Simulation summary

the reaction Ir(EtCp)(cod)* → Ir(cod)* + (EtCp)* on Ir(111) precovered with 1.2 (EtCp) per nm², 1.61 nm² cell, cod: 1,5-cyclooctadiene
functional: optB88-vdW//rev-vdW-DF2
remark: the same calculation in rev-vdW-DF2 missed its lab check on clean surfaces' barriers; the barrier may be too high, as the path starts above the reactants' lowest state; any barrier to entering the layer is left out; the saddle is mainly another motion than the bond's breaking
apparent activation energy relative to the gas-phase reactant: -0.30 eV

reaction AlH3(N(CH3)3)* → AlH2(N(CH3)3)* + H* on Al-terminated RuAl(100) precovered with 22.3 Ru per nm², lateral cell area: 1.07 nm²
functional: optB88-vdW//rev-vdW-DF2
remark: the same calculation in rev-vdW-DF2 missed its lab check on clean surfaces' barriers; the layer is metastable
apparent activation energy relative to the gas-phase reactant: -5.37 eV
ΔE$_{TS}$ relative to the clean surface (gas-phase reference for both): -4.16 eV

Cl-precovered Rh(111) (6.0 × 10¹⁴ Cl cm⁻²): O$_{2}$* → 2 O*, lateral cell area: 1.01 nm²
functional: optB88-vdW//rev-vdW-DF2
remark: the same calculation in rev-vdW-DF2 missed its lab check on clean surfaces' barriers; any barrier to entering the layer is left out
apparent activation energy relative to the gas-phase reactant: -1.08 eV

H-transfer step from adsorbed CH$_{3}$C(CH$_{3}$)O to the Ru(0001) surface, CH$_{3}$C(CH$_{3}$)O* → CH$_{3}$C(CH$_{2}$)O* + H*
functional: RPBE//rev-vdW-DF2
apparent activation energy relative to the gas-phase reactant: 0.59 eV